Calculated properties

At the r2SCAN on r2SCAN+rVV10 geometries level, the reaction Te-O + NH3 → Te-NH2 + H-O of one molecule with one Te-O bond in amorphous phase of TeO$_2$ (one representative site, d(Te–O) = 2.03 Å, ∠Te–O–Te = 123°, attacked Te bound to 4 O, leaving O to 2 Te) (remark: not checked against measurements; a learned potential made the glass; other bonds change too) shows an energy of the molecule beside the bond before it reacts (relative to the free gas and the empty glass) of 0.09 eV. At the r2SCAN+rVV10 level, the reaction Si-O + NH3 → Si-NH2 + H-O of one molecule with one Si-O bond in amorphous phase of ZrSiO$_4$ (single typical site, bond length 1.68 Å, target Si coordination: 4 O, leaving O coordination: 2 Si and 1 Zr, angles to the bond at O: 87°, 123°) (remark: not checked against measurements; a learned potential made the glass; other bonds change too; the search is unsure in glasses with a metal) shows an energy of the molecule beside the bond before it reacts (relative to the free gas and the empty glass) of -0.25 eV. According to r2SCAN+rVV10, the reaction Si-OH + H2S → Si-SH + H2O of one molecule with one Si-OH bond in non-crystalline SiO$_2$ with 1 mol of OH per 6 mol of Si (simulation cell Si$_{36}$O$_{75}$H$_6$) (at one typical 1.61 Å bond of the attacked SiO4 unit, leaving O attached to 1 H and 1 Si, its other bond at 120° to this one) (remark: not checked against measurements; the glass is a bond-switching model) has an energy of the molecule beside the bond before it reacts (relative to the free gas and the empty glass) of -0.50 eV. At the r2SCAN+rVV10 level, the reaction Si-O + CH3OH → Si-OCH3 + H-O of one molecule with one Si-O bond in amorphous organosilicate dielectric (SiCOH) averaging 0.33 methyl groups per silicon atom (simulated as Si$_{30}$C$_{10}$O$_{55}$H$_{30}$) (one representative site, d(Si–O) = 1.62 Å, ∠Si–O–Si = 136°, attacked Si bound to 4 O, leaving O to 2 Si) (remark: not checked against measurements; the glass is a bond-switching model) shows an energy of the molecule beside the bond before it reacts (relative to the free gas and the empty glass) of -0.06 eV. At the r2SCAN on r2SCAN+rVV10 geometries level, the reaction Ge-S + HCl → Ge-Cl + H-S of one molecule with one Ge-S bond in amorphous GeS2 (at one 2.34 Å bond picked for a low transition state, with the attacked Ge bonded to 2 S, and the leaving S to 2 Ge at an angle of 83° to the bond) (remark: not checked against measurements; a learned potential made the glass) shows an energy of the molecule beside the bond before it reacts (relative to the free gas and the empty glass) of 0.19 eV. According to PBE0-D3(BJ) on r2SCAN+rVV10 geometries, the reaction Hf-O + NH3 → Hf-NH2 + H-O of one molecule with one Hf-O bond in amorphous phase of HfAl$_2$O$_5$ (for a single typical 2.12 Å bond, target Hf 6-fold coordinated by O, leaving O attached to 2 Al and 1 Hf at 117° and 132° to the bond) (remark: not checked against measurements; a learned potential made the glass; other bonds change too; the search is unsure in glasses with a metal) has an energy of the molecule beside the bond before it reacts (relative to the free gas and the empty glass) of 0.27 eV. According to PBE0-D3(BJ) on r2SCAN+rVV10 geometries, the reaction Ge-O + NH3 → Ge-NH2 + H-O of one molecule with one Ge-O bond in amorphous GeO2 (at one 1.76 Å bond picked for a low product, with the attacked Ge bonded to 4 O, and the leaving O to 2 Ge at an angle of 142° to the bond) (remark: not checked against measurements; a learned potential made the glass) has an energy of the molecule beside the bond before it reacts (relative to the free gas and the empty glass) of -0.52 eV. At the rev-vdW-DF2 on r2SCAN+rVV10 geometries level, the reaction Se-Se + HBr → Se-Br + H-Se of one molecule with one Se-Se bond in amorphous phase of GeSe$_2$ (at one 2.41 Å bond picked for a low transition state, with the attacked Se bonded to 1 Ge and 1 Se, and the leaving Se to 1 Ge and 1 Se at an angle of 86° to the bond) (remark: not checked against measurements; a learned potential made the glass) shows an energy of the molecule beside the bond before it reacts (relative to the free gas and the empty glass) of -0.33 eV.